Relaxed structures from a DFT study of a neutral Cd atom on In's site in H-covered InP(001)-2×2

They can include metastable forms and reference structures, such as a clean host or a free molecule. Learned potentials proposed many of the starting structures, and made any amorphous part.

A slab (CdH16In55P64), relaxed in r2SCAN+rVV10 with the first 28 atoms held:
136
Lattice="11.7716 0 0 0 11.7716 0 0 0 35" pbc="T T F"
H 0.703 0.703 6
H 6.588 0.703 6
H 2.24 2.24 6
H 8.126 2.24 6
H 5.183 5.183 6
H 11.069 5.183 6
H 0.703 6.588 6
H 6.588 6.588 6
H 2.24 8.126 6
H 8.126 8.126 6
H 5.183 11.069 6
H 11.069 11.069 6
P 1.472 1.472 6.929
P 7.357 1.472 6.929
P 4.414 4.414 6.929
P 10.3 4.414 6.929
P 1.472 7.357 6.929
P 7.357 7.357 6.929
P 4.414 10.3 6.929
P 10.3 10.3 6.929
In 2.943 0 8.4
In 8.829 0 8.4
In 0 2.943 8.4
In 5.886 2.943 8.4
In 2.943 5.886 8.4
In 8.829 5.886 8.4
In 0 8.829 8.4
In 5.886 8.829 8.4
P 4.409 1.505 9.873
P 10.288 1.512 9.872
P 1.505 4.409 9.872
P 7.398 4.402 9.872
P 4.402 7.398 9.872
P 10.295 7.391 9.873
P 1.512 10.288 9.872
P 7.391 10.295 9.872
In 0.033 0.032 11.301
In 5.919 0.032 11.322
In 0.032 5.918 11.322
In 5.918 5.918 11.301
In 3.009 3.01 11.371
In 8.895 3.01 11.39
In 3.01 8.896 11.39
In 8.895 8.895 11.371
P 1.508 1.508 12.781
P 7.395 1.508 12.811
P 4.475 4.476 12.824
P 1.509 7.394 12.81
P 7.394 7.394 12.781
P 10.362 10.361 12.824
P 10.361 4.475 12.854
P 4.476 10.362 12.854
In 8.878 0.045 14.289
In 2.972 0.068 14.289
In 0.065 2.969 14.289
In 5.931 2.99 14.288
In 2.992 5.932 14.289
In 8.856 5.952 14.289
In 0.045 8.875 14.289
In 5.951 8.855 14.289
P 4.441 1.541 15.763
P 10.363 1.502 15.763
P 1.54 4.44 15.758
P 7.387 4.477 15.759
P 4.476 7.389 15.763
P 10.325 7.425 15.762
P 7.427 10.325 15.758
P 1.503 10.364 15.757
In 5.935 0.044 17.178
In 8.876 2.993 17.187
In 0.045 5.928 17.178
In 2.991 8.883 17.187
In 0.048 0.043 17.276
In 2.993 2.997 17.285
In 5.93 5.927 17.277
In 8.877 8.878 17.284
P 7.402 1.519 18.637
P 10.349 4.46 18.639
P 1.515 7.405 18.631
P 4.466 10.35 18.638
P 1.521 1.517 18.765
P 4.461 4.465 18.777
P 7.404 7.399 18.765
P 10.349 10.349 18.77
In 3.052 0.018 20.174
In 8.839 0.099 20.174
In 5.971 2.938 20.181
In 0 3.026 20.173
In 8.92 5.885 20.174
In 2.947 5.991 20.176
In 0.085 8.824 20.173
In 5.884 8.911 20.171
P 7.477 4.385 21.64
P 1.44 4.538 21.63
P 1.601 10.274 21.622
P 7.327 10.423 21.626
P 4.535 1.449 21.67
P 10.275 1.595 21.66
P 10.418 7.325 21.654
P 4.387 7.484 21.66
In 0.069 0.041 22.905
In 3.003 3.039 22.93
In 5.908 5.899 22.927
In 8.859 8.88 22.903
In 5.976 0.054 23.305
In 8.837 2.977 23.308
In 0.055 5.917 23.294
In 2.976 8.898 23.295
P 1.518 1.54 24.305
P 7.386 7.405 24.302
P 10.378 10.316 24.292
P 4.515 4.411 24.357
P 7.411 1.508 24.885
P 10.325 4.467 24.861
P 1.53 7.391 24.858
P 4.455 10.372 24.858
In 2.953 0.37 26.034
In 0.096 2.74 26.025
In 3.278 5.843 26.004
In 8.759 6.177 26.038
In 5.979 8.626 26.019
In 11.572 8.919 26.025
In 9.146 11.747 25.968
Cd 5.705 2.996 26.131
P 8.173 9.585 27.212
P 0.762 11.112 27.214
P 2.256 3.7 27.261
P 6.614 5.246 27.308
P 10.974 0.863 27.572
P 5.077 6.798 27.613
P 9.704 8.037 27.586
P 3.761 2.165 27.68
H 7.84 9.94 28.542
H 1.099 10.782 28.549
H 1.89 4.094 28.571
H 7.03 5.075 28.652

A slab (CdH16In55P64), relaxed in r2SCAN+rVV10 with the first 28 atoms held:
136
Lattice="11.7716 0 0 0 11.7716 0 0 0 35" pbc="T T F"
H 0.703 0.703 6
H 6.588 0.703 6
H 2.24 2.24 6
H 8.126 2.24 6
H 5.183 5.183 6
H 11.069 5.183 6
H 0.703 6.588 6
H 6.588 6.588 6
H 2.24 8.126 6
H 8.126 8.126 6
H 5.183 11.069 6
H 11.069 11.069 6
P 1.472 1.472 6.929
P 7.357 1.472 6.929
P 4.414 4.414 6.929
P 10.3 4.414 6.929
P 1.472 7.357 6.929
P 7.357 7.357 6.929
P 4.414 10.3 6.929
P 10.3 10.3 6.929
In 2.943 0 8.4
In 8.829 0 8.4
In 0 2.943 8.4
In 5.886 2.943 8.4
In 2.943 5.886 8.4
In 8.829 5.886 8.4
In 0 8.829 8.4
In 5.886 8.829 8.4
P 4.41 1.504 9.872
P 10.288 1.512 9.871
P 1.504 4.41 9.871
P 7.398 4.402 9.871
P 4.402 7.398 9.871
P 10.296 7.39 9.872
P 1.512 10.288 9.871
P 7.39 10.296 9.871
In 0.031 0.03 11.301
In 5.917 0.031 11.326
In 0.031 5.917 11.326
In 5.917 5.916 11.3
In 3.007 3.007 11.37
In 8.893 3.007 11.391
In 3.007 8.894 11.391
In 8.892 8.892 11.37
P 1.506 1.506 12.779
P 7.393 1.508 12.812
P 4.475 4.474 12.821
P 1.507 7.393 12.812
P 7.391 7.391 12.779
P 10.359 10.359 12.821
P 10.359 4.473 12.854
P 4.473 10.359 12.854
In 8.876 0.042 14.29
In 2.969 0.066 14.29
In 0.064 2.967 14.289
In 5.929 2.991 14.291
In 2.994 5.931 14.29
In 8.852 5.949 14.29
In 5.947 8.849 14.29
In 0.04 8.874 14.29
P 4.437 1.542 15.76
P 10.36 1.501 15.761
P 1.543 4.436 15.754
P 7.385 4.477 15.763
P 4.476 7.385 15.767
P 10.319 7.424 15.76
P 7.425 10.318 15.754
P 1.5 10.361 15.757
In 5.931 0.039 17.168
In 8.875 2.992 17.191
In 0.045 5.925 17.168
In 2.987 8.88 17.191
In 0.044 0.041 17.276
In 2.996 3 17.29
In 5.93 5.927 17.29
In 8.867 8.871 17.29
P 7.398 1.508 18.626
P 10.354 4.464 18.633
P 1.509 7.397 18.627
P 4.465 10.352 18.633
P 1.517 1.518 18.763
P 4.462 4.462 18.787
P 7.4 7.4 18.781
P 10.344 10.345 18.769
In 3.043 0.012 20.167
In 8.831 0.097 20.169
In 5.994 2.943 20.184
In 11.768 3.028 20.169
In 8.916 5.87 20.184
In 2.958 6.008 20.185
In 0.081 8.816 20.167
In 5.856 8.901 20.186
P 7.487 4.374 21.631
P 1.446 4.533 21.629
P 1.587 10.275 21.621
P 7.329 10.416 21.629
P 4.529 1.45 21.661
P 10.277 1.585 21.659
P 10.411 7.333 21.661
P 4.379 7.482 21.667
In 0.058 0.031 22.898
In 2.984 3.012 22.935
Cd 5.944 5.916 22.869
In 8.851 8.878 22.935
In 5.945 0.032 23.279
In 8.852 3.011 23.27
In 0.058 5.917 23.279
In 2.98 8.883 23.262
P 1.512 1.509 24.312
P 4.474 4.46 24.302
P 7.401 7.389 24.301
P 10.353 10.349 24.313
P 7.401 1.518 24.865
P 10.344 4.462 24.866
P 1.52 7.403 24.859
P 4.459 10.343 24.859
In 2.932 0.305 26.023
In 0.108 2.73 26.021
In 5.641 3.049 26.012
In 3.26 5.848 25.998
In 8.813 6.222 26.012
In 6.014 8.603 25.998
In 11.558 8.93 26.023
In 9.132 11.754 26.021
P 6.636 5.227 27.236
P 0.751 11.111 27.242
P 2.279 3.681 27.263
P 8.181 9.583 27.263
P 10.982 0.88 27.603
P 3.813 2.138 27.629
P 5.095 6.768 27.594
P 9.724 8.049 27.629
H 1.921 3.998 28.596
H 6.97 4.895 28.572
H 7.865 9.943 28.596
H 1.088 10.775 28.575

A slab (CdH16In55P64), relaxed in r2SCAN+rVV10 with the first 28 atoms held:
136
Lattice="11.7716 0 0 0 11.7716 0 0 0 35" pbc="T T F"
H 0.703 0.703 6
H 6.588 0.703 6
H 2.24 2.24 6
H 8.126 2.24 6
H 5.183 5.183 6
H 11.069 5.183 6
H 0.703 6.588 6
H 6.588 6.588 6
H 2.24 8.126 6
H 8.126 8.126 6
H 5.183 11.069 6
H 11.069 11.069 6
P 1.472 1.472 6.929
P 7.357 1.472 6.929
P 4.414 4.414 6.929
P 10.3 4.414 6.929
P 1.472 7.357 6.929
P 7.357 7.357 6.929
P 4.414 10.3 6.929
P 10.3 10.3 6.929
In 2.943 0 8.4
In 8.829 0 8.4
In 0 2.943 8.4
In 5.886 2.943 8.4
In 2.943 5.886 8.4
In 8.829 5.886 8.4
In 0 8.829 8.4
In 5.886 8.829 8.4
P 4.41 1.505 9.872
P 10.289 1.511 9.871
P 1.505 4.41 9.872
P 7.397 4.403 9.871
P 4.403 7.397 9.871
P 10.295 7.39 9.872
P 1.511 10.289 9.871
P 7.391 10.295 9.872
In 0.031 0.03 11.304
In 5.918 0.032 11.324
In 0.03 5.916 11.324
In 5.917 5.917 11.304
In 3.007 3.007 11.371
In 8.893 3.008 11.387
In 3.008 8.894 11.388
In 8.893 8.893 11.371
P 1.506 1.507 12.782
P 7.395 1.509 12.81
P 4.474 4.474 12.825
P 1.507 7.393 12.808
P 7.393 7.392 12.782
P 10.36 10.36 12.825
P 10.358 4.472 12.852
P 4.474 10.36 12.851
In 8.877 0.048 14.291
In 2.971 0.064 14.289
In 0.06 2.966 14.29
In 5.932 2.99 14.291
In 2.989 5.931 14.289
In 8.854 5.947 14.291
In 0.043 8.873 14.29
In 5.948 8.855 14.289
P 4.442 1.536 15.76
P 10.361 1.501 15.768
P 1.534 4.439 15.755
P 7.386 4.476 15.765
P 4.474 7.388 15.762
P 10.326 7.42 15.76
P 7.422 10.327 15.755
P 1.502 10.36 15.758
In 5.935 0.045 17.184
In 8.875 2.993 17.199
In 0.041 5.922 17.184
In 2.989 8.879 17.19
In 0.047 0.038 17.28
In 2.989 2.993 17.274
In 5.927 5.931 17.28
In 8.875 8.879 17.274
P 7.401 1.514 18.644
P 1.515 7.4 18.637
P 4.463 10.348 18.644
P 10.349 4.462 18.651
P 1.525 1.517 18.759
P 4.451 4.461 18.766
P 7.402 7.411 18.759
P 10.346 10.338 18.766
In 3.042 0.014 20.175
In 8.863 0.11 20.179
In 5.983 2.964 20.177
In 11.756 2.997 20.179
In 8.896 5.883 20.177
In 2.946 5.98 20.176
In 0.08 8.818 20.174
In 5.886 8.915 20.177
P 7.488 4.375 21.633
P 1.433 4.531 21.633
P 1.593 10.269 21.632
P 7.332 10.43 21.633
P 4.541 1.449 21.662
P 10.264 1.599 21.666
P 10.413 7.322 21.661
P 4.387 7.476 21.666
In 0.042 0.048 22.881
In 2.977 3 22.912
In 5.959 5.903 22.883
In 8.863 8.886 22.912
In 5.966 0.053 23.304
Cd 8.859 3.005 23.316
In 0.038 5.897 23.304
In 2.974 8.89 23.286
P 1.505 1.522 24.316
P 4.472 4.453 24.319
P 7.409 7.391 24.318
P 10.341 10.358 24.317
P 7.394 1.513 24.894
P 10.349 4.47 24.895
P 1.517 7.405 24.861
P 4.457 10.346 24.862
In 2.924 0.313 26.022
In 0.097 2.752 26.03
In 5.678 3.03 26.037
In 3.249 5.865 26.018
In 8.834 6.187 26.037
In 5.998 8.614 26.017
In 11.551 8.939 26.022
In 9.111 11.766 26.03
P 2.283 3.696 27.249
P 6.639 5.225 27.242
P 8.167 9.58 27.249
P 0.752 11.112 27.236
P 10.983 0.88 27.598
P 3.816 2.154 27.613
P 5.096 6.767 27.599
P 9.709 8.048 27.613
H 1.949 4.05 28.579
H 6.969 4.894 28.579
H 7.814 9.915 28.579
H 1.092 10.772 28.568

A slab (CdH16In55P64), relaxed in r2SCAN+rVV10 with the first 28 atoms held:
136
Lattice="11.7716 0 0 0 11.7716 0 0 0 35" pbc="T T F"
H 0.703 0.703 6
H 6.588 0.703 6
H 2.24 2.24 6
H 8.126 2.24 6
H 5.183 5.183 6
H 11.069 5.183 6
H 0.703 6.588 6
H 6.588 6.588 6
H 2.24 8.126 6
H 8.126 8.126 6
H 5.183 11.069 6
H 11.069 11.069 6
P 1.472 1.472 6.929
P 7.357 1.472 6.929
P 4.414 4.414 6.929
P 10.3 4.414 6.929
P 1.472 7.357 6.929
P 7.357 7.357 6.929
P 4.414 10.3 6.929
P 10.3 10.3 6.929
In 2.943 0 8.4
In 8.829 0 8.4
In 0 2.943 8.4
In 5.886 2.943 8.4
In 2.943 5.886 8.4
In 8.829 5.886 8.4
In 0 8.829 8.4
In 5.886 8.829 8.4
P 4.412 1.504 9.869
P 10.289 1.51 9.871
P 1.503 4.411 9.871
P 7.396 4.402 9.869
P 4.403 7.396 9.871
P 10.297 7.389 9.869
P 1.511 10.289 9.869
P 7.389 10.297 9.871
In 0.03 0.028 11.305
In 5.916 0.032 11.328
In 0.028 5.915 11.327
In 5.913 5.911 11.305
In 3.007 3.005 11.37
In 8.887 3.003 11.391
In 3.004 8.891 11.389
In 8.889 8.889 11.369
P 1.509 1.503 12.777
P 7.391 1.506 12.816
P 4.471 4.47 12.826
P 10.352 4.472 12.849
P 1.505 7.392 12.809
P 7.391 7.386 12.777
P 4.469 10.361 12.849
P 10.357 10.356 12.821
In 8.875 0.038 14.296
In 2.971 0.067 14.296
In 0.06 2.965 14.281
In 5.925 2.985 14.303
In 2.985 5.928 14.294
In 8.846 5.942 14.295
In 5.944 8.849 14.281
In 0.039 8.871 14.292
P 7.419 10.31 15.75
P 4.435 1.534 15.774
P 10.368 1.499 15.755
P 1.528 4.432 15.751
P 7.382 4.473 15.77
P 4.473 7.39 15.756
P 10.319 7.418 15.762
P 1.498 10.36 15.758
In 5.952 0.044 17.186
In 8.862 2.964 17.194
In 0.038 5.918 17.179
In 2.989 8.878 17.187
In 0.043 0.041 17.279
In 2.996 3.014 17.295
In 5.9 5.913 17.288
In 8.868 8.871 17.286
P 7.392 1.517 18.631
P 10.338 4.455 18.64
P 1.502 7.406 18.631
P 4.46 10.348 18.639
P 1.52 1.512 18.768
P 4.453 4.461 18.778
P 7.398 7.389 18.768
P 10.343 10.343 18.774
In 8.814 0.111 20.145
In 2.95 5.974 20.142
In 3.049 0.014 20.188
Cd 5.961 2.932 20.166
In 11.763 3.02 20.168
In 8.911 5.875 20.189
In 0.077 8.821 20.167
In 5.879 8.907 20.168
P 7.48 4.371 21.632
P 1.445 4.531 21.629
P 1.587 10.261 21.632
P 7.324 10.422 21.629
P 4.534 1.432 21.666
P 10.262 1.586 21.659
P 10.419 7.328 21.663
P 4.383 7.464 21.658
In 0.051 0.035 22.902
In 2.984 2.974 22.893
In 5.961 5.906 22.892
In 8.855 8.884 22.904
In 5.915 0.031 23.277
In 8.854 3.025 23.278
In 0.06 5.908 23.284
In 2.977 8.881 23.283
P 1.497 1.524 24.32
P 4.454 4.458 24.302
P 7.387 7.414 24.32
P 10.34 10.344 24.313
P 7.4 1.512 24.851
P 10.348 4.461 24.877
P 1.514 7.398 24.865
P 4.451 10.335 24.877
In 2.913 0.303 26.021
In 0.099 2.728 26.046
In 5.669 3.046 26.011
In 3.248 5.86 26.023
In 8.804 6.195 26.022
In 5.987 8.615 26.046
In 11.553 8.936 26.027
In 9.124 11.755 26.026
P 2.279 3.693 27.236
P 6.638 5.213 27.227
P 8.16 9.587 27.242
P 0.747 11.106 27.235
P 10.968 0.875 27.606
P 3.826 2.146 27.589
P 5.09 6.755 27.602
P 9.706 8.038 27.597
H 1.954 4.034 28.571
H 6.98 4.873 28.559
H 7.837 9.93 28.577
H 1.085 10.764 28.567

A slab (CdH16In55P64), relaxed in r2SCAN+rVV10 with the first 28 atoms held:
136
Lattice="11.7716 0 0 0 11.7716 0 0 0 35" pbc="T T F"
H 0.703 0.703 6
H 6.588 0.703 6
H 2.24 2.24 6
H 8.126 2.24 6
H 5.183 5.183 6
H 11.069 5.183 6
H 0.703 6.588 6
H 6.588 6.588 6
H 2.24 8.126 6
H 8.126 8.126 6
H 5.183 11.069 6
H 11.069 11.069 6
P 1.472 1.472 6.929
P 7.357 1.472 6.929
P 4.414 4.414 6.929
P 10.3 4.414 6.929
P 1.472 7.357 6.929
P 7.357 7.357 6.929
P 4.414 10.3 6.929
P 10.3 10.3 6.929
In 2.943 0 8.4
In 8.829 0 8.4
In 0 2.943 8.4
In 5.886 2.943 8.4
In 2.943 5.886 8.4
In 8.829 5.886 8.4
In 0 8.829 8.4
In 5.886 8.829 8.4
P 4.41 1.505 9.867
P 10.291 1.509 9.869
P 1.505 4.41 9.867
P 7.395 4.404 9.871
P 4.404 7.395 9.871
P 10.295 7.39 9.867
P 1.509 10.291 9.869
P 7.389 10.295 9.867
In 0.026 0.026 11.309
In 5.912 0.026 11.32
In 0.027 5.912 11.32
In 5.912 5.912 11.315
In 3.004 3.004 11.373
In 8.887 2.999 11.391
In 2.999 8.888 11.391
In 8.88 8.881 11.373
P 1.504 1.504 12.781
P 7.388 1.495 12.803
P 4.467 4.467 12.829
P 10.361 4.468 12.843
P 1.495 7.387 12.803
P 7.388 7.388 12.79
P 4.468 10.361 12.843
P 10.351 10.351 12.82
In 8.865 0.033 14.292
In 2.966 0.059 14.292
In 0.058 2.965 14.292
In 5.945 2.991 14.297
In 2.993 5.946 14.298
In 8.838 5.916 14.298
In 5.915 8.836 14.298
In 0.031 8.863 14.291
P 4.433 1.537 15.762
P 10.357 1.489 15.761
P 1.538 4.433 15.758
P 7.374 4.472 15.758
P 4.471 7.375 15.763
P 10.31 7.413 15.761
P 7.414 10.309 15.757
P 1.488 10.358 15.757
In 5.922 0.032 17.176
In 8.853 2.996 17.157
In 0.036 5.918 17.176
In 2.992 8.857 17.157
In 0.036 0.033 17.272
In 2.995 2.997 17.298
Cd 5.921 5.918 17.281
In 8.853 8.855 17.298
P 7.392 1.514 18.631
P 10.331 4.452 18.637
P 1.514 7.392 18.631
P 4.452 10.331 18.637
P 1.505 1.504 18.766
P 4.451 4.45 18.782
P 7.395 7.395 18.775
P 10.341 10.34 18.772
In 8.821 0.091 20.162
In 5.939 2.933 20.158
In 11.756 3.021 20.162
In 8.909 5.907 20.158
In 2.946 5.951 20.157
In 0.079 8.808 20.162
In 5.895 8.896 20.157
In 3.033 11.768 20.162
P 7.472 4.372 21.621
P 1.422 4.528 21.639
P 4.374 7.47 21.649
P 1.585 10.259 21.63
P 7.316 10.422 21.639
P 4.527 1.424 21.668
P 10.261 1.584 21.658
P 10.42 7.318 21.668
In 0.047 0.026 22.902
In 2.968 2.989 22.899
In 5.932 5.911 22.89
In 8.857 8.877 22.899
In 5.936 0.023 23.299
In 8.848 2.998 23.285
In 0.05 5.908 23.299
In 2.971 8.874 23.284
P 1.507 1.508 24.311
P 4.452 4.452 24.306
P 7.393 7.393 24.305
P 10.337 10.337 24.312
P 7.396 1.511 24.867
P 10.333 4.449 24.868
P 1.512 7.396 24.867
P 4.449 10.333 24.868
In 2.913 0.295 26.032
In 0.102 2.719 26.032
In 5.663 3.048 26.029
In 3.242 5.856 26.029
In 8.798 6.183 26.029
In 5.989 8.604 26.029
In 11.551 8.932 26.032
In 9.126 11.744 26.033
P 2.267 3.693 27.222
P 6.635 5.21 27.225
P 8.152 9.578 27.223
P 0.75 11.096 27.227
P 10.971 0.875 27.592
P 3.818 2.143 27.586
P 5.086 6.76 27.589
P 9.703 8.027 27.586
H 1.933 4.03 28.556
H 6.973 4.873 28.558
H 7.816 9.914 28.556
H 1.087 10.76 28.561

A slab (CdH16In55P64), relaxed in r2SCAN+rVV10 with the first 28 atoms held:
136
Lattice="11.7716 0 0 0 11.7716 0 0 0 35" pbc="T T F"
H 0.703 0.703 6
H 6.588 0.703 6
H 2.24 2.24 6
H 8.126 2.24 6
H 5.183 5.183 6
H 11.069 5.183 6
H 0.703 6.588 6
H 6.588 6.588 6
H 2.24 8.126 6
H 8.126 8.126 6
H 5.183 11.069 6
H 11.069 11.069 6
P 1.472 1.472 6.929
P 7.357 1.472 6.929
P 4.414 4.414 6.929
P 10.3 4.414 6.929
P 1.472 7.357 6.929
P 7.357 7.357 6.929
P 4.414 10.3 6.929
P 10.3 10.3 6.929
In 2.943 0 8.4
In 8.829 0 8.4
In 0 2.943 8.4
In 5.886 2.943 8.4
In 2.943 5.886 8.4
In 8.829 5.886 8.4
In 0 8.829 8.4
In 5.886 8.829 8.4
P 4.415 1.5 9.867
P 10.289 1.511 9.872
P 1.499 4.414 9.867
P 7.396 4.403 9.871
P 4.404 7.396 9.869
P 10.3 7.385 9.867
P 1.51 10.289 9.869
P 7.385 10.301 9.867
In 0.027 0.025 11.309
In 5.919 0.033 11.335
In 0.021 5.907 11.335
In 5.911 5.913 11.309
In 2.999 2.999 11.359
In 8.887 3.002 11.398
In 3.001 8.887 11.389
In 8.885 8.886 11.359
P 1.51 1.503 12.773
P 7.39 1.504 12.822
P 4.46 4.465 12.812
P 1.502 7.388 12.81
P 7.389 7.396 12.773
P 10.351 10.346 12.812
P 10.353 4.467 12.862
P 4.469 10.355 12.851
In 8.894 0.045 14.3
In 2.965 0.061 14.291
In 0.047 2.936 14.299
In 5.929 3.006 14.3
In 2.981 5.918 14.291
In 8.823 5.934 14.299
In 5.945 8.849 14.291
In 0.03 8.865 14.29
P 4.438 1.531 15.762
P 10.357 1.493 15.763
P 1.525 4.43 15.757
P 7.378 4.471 15.758
P 4.464 7.383 15.76
P 10.316 7.41 15.761
P 7.417 10.323 15.758
P 1.497 10.35 15.756
In 5.934 0.044 17.196
Cd 8.866 2.984 17.171
In 0.024 5.906 17.194
In 2.98 8.87 17.18
In 0.025 0.044 17.252
In 2.981 2.984 17.28
In 5.932 5.908 17.252
In 8.867 8.869 17.28
P 7.395 1.511 18.631
P 10.335 4.45 18.637
P 1.51 7.396 18.633
P 4.449 10.335 18.64
P 1.502 1.508 18.766
P 4.458 4.452 18.772
P 7.393 7.388 18.766
P 10.338 10.344 18.772
In 3.027 0.004 20.164
In 8.801 0.097 20.154
In 5.97 2.903 20.155
In 11.75 3.041 20.154
In 8.938 5.877 20.155
In 2.942 5.971 20.163
In 0.072 8.815 20.163
In 5.877 8.901 20.164
P 10.261 1.583 21.648
P 7.471 4.374 21.62
P 1.439 4.527 21.639
P 1.584 10.261 21.631
P 7.318 10.406 21.64
P 4.518 1.434 21.668
P 10.411 7.327 21.668
P 4.377 7.468 21.659
In 0.042 0.03 22.898
In 2.969 2.99 22.916
In 5.937 5.907 22.899
In 8.855 8.876 22.916
In 5.933 0.021 23.289
In 8.853 2.994 23.278
In 0.053 5.912 23.289
In 2.967 8.879 23.289
P 1.503 1.506 24.314
P 4.456 4.452 24.315
P 7.392 7.389 24.314
P 10.339 10.341 24.315
P 7.395 1.509 24.861
P 10.336 4.451 24.862
P 1.511 7.396 24.868
P 4.45 10.335 24.869
In 2.911 0.296 26.034
In 0.1 2.721 26.034
In 5.667 3.045 26.034
In 3.242 5.857 26.035
In 8.8 6.179 26.034
In 5.989 8.604 26.035
In 11.551 8.934 26.034
In 9.125 11.746 26.034
P 2.267 3.693 27.224
P 6.639 5.207 27.231
P 8.153 9.579 27.224
P 0.747 11.099 27.23
P 10.968 0.878 27.595
P 3.818 2.142 27.588
P 5.087 6.759 27.594
P 9.704 8.028 27.588
H 1.933 4.03 28.558
H 6.975 4.873 28.565
H 7.817 9.914 28.558
H 1.084 10.763 28.564

A slab (CdH16In55P64), relaxed in r2SCAN+rVV10 with the first 28 atoms held:
136
Lattice="11.7716 0 0 0 11.7716 0 0 0 35" pbc="T T F"
H 0.703 0.703 6
H 6.588 0.703 6
H 2.24 2.24 6
H 8.126 2.24 6
H 5.183 5.183 6
H 11.069 5.183 6
H 0.703 6.588 6
H 6.588 6.588 6
H 2.24 8.126 6
H 8.126 8.126 6
H 5.183 11.069 6
H 11.069 11.069 6
P 1.472 1.472 6.929
P 7.357 1.472 6.929
P 4.414 4.414 6.929
P 10.3 4.414 6.929
P 1.472 7.357 6.929
P 7.357 7.357 6.929
P 4.414 10.3 6.929
P 10.3 10.3 6.929
In 2.943 0 8.4
In 8.829 0 8.4
In 0 2.943 8.4
In 5.886 2.943 8.4
In 2.943 5.886 8.4
In 8.829 5.886 8.4
In 0 8.829 8.4
In 5.886 8.829 8.4
P 4.414 1.499 9.872
P 10.296 1.508 9.863
P 1.495 4.413 9.864
P 7.394 4.407 9.87
P 4.403 7.401 9.863
P 10.3 7.385 9.869
P 1.507 10.293 9.869
P 7.386 10.293 9.862
In 0.024 0.026 11.31
In 5.931 0.033 11.337
In 0.02 5.904 11.332
In 5.884 5.897 11.312
In 3.006 3.014 11.371
In 8.868 2.973 11.391
In 2.997 8.884 11.387
In 8.877 8.878 11.365
P 1.505 1.501 12.781
P 7.384 1.499 12.809
P 4.468 4.459 12.817
P 10.338 4.461 12.847
P 1.495 7.388 12.811
P 7.381 7.379 12.778
P 10.352 10.342 12.817
P 4.462 10.356 12.848
In 8.851 0.04 14.26
In 2.967 0.064 14.305
In 0.047 2.957 14.284
Cd 5.915 2.969 14.284
In 2.991 5.901 14.26
In 8.827 5.925 14.302
In 5.933 8.841 14.283
In 0.028 8.861 14.284
P 4.423 1.527 15.764
P 10.34 1.488 15.756
P 1.53 4.425 15.753
P 7.367 4.467 15.758
P 4.461 7.367 15.756
P 10.312 7.412 15.76
P 1.481 10.347 15.757
P 7.407 10.318 15.753
In 5.89 0.033 17.161
In 8.848 2.999 17.165
In 0.031 5.907 17.167
In 2.976 8.861 17.174
In 0.024 0.032 17.267
In 2.978 2.953 17.267
In 5.934 5.907 17.261
In 8.853 8.866 17.272
P 7.385 1.5 18.619
P 10.337 4.443 18.641
P 1.5 7.385 18.629
P 4.446 10.322 18.643
P 1.489 1.501 18.774
P 4.442 4.447 18.76
P 7.384 7.395 18.773
P 10.328 10.333 18.769
In 8.811 0.087 20.16
In 5.955 2.921 20.151
In 11.749 3.011 20.176
In 8.909 5.879 20.16
In 2.934 5.964 20.16
In 0.069 8.807 20.162
In 5.863 8.896 20.176
In 3.019 11.761 20.161
P 7.462 4.367 21.624
P 1.426 4.523 21.633
P 1.575 10.252 21.63
P 7.31 10.411 21.633
P 4.519 1.427 21.651
P 10.247 1.576 21.661
P 10.405 7.313 21.657
P 4.364 7.459 21.661
In 0.036 0.019 22.904
In 2.965 2.981 22.903
In 5.924 5.902 22.904
In 8.848 8.87 22.904
In 5.926 0.021 23.293
In 8.84 2.988 23.294
In 0.043 5.904 23.294
In 2.957 8.872 23.295
P 1.5 1.501 24.306
P 4.445 4.442 24.31
P 7.385 7.387 24.306
P 10.329 10.329 24.31
P 7.384 1.503 24.864
P 10.327 4.446 24.861
P 1.499 7.388 24.864
P 4.442 10.332 24.861
In 2.902 0.291 26.034
In 0.096 2.715 26.032
In 5.656 3.041 26.039
In 3.231 5.847 26.034
In 8.788 6.177 26.034
In 5.982 8.6 26.032
In 11.541 8.928 26.038
In 9.116 11.734 26.034
P 2.254 3.689 27.215
P 6.63 5.202 27.217
P 8.14 9.576 27.215
P 0.744 11.088 27.217
P 10.96 0.871 27.579
P 3.809 2.134 27.581
P 5.075 6.757 27.579
P 9.695 8.021 27.581
H 1.919 4.025 28.549
H 7.804 9.91 28.549
H 6.966 4.87 28.552
H 1.079 10.756 28.551
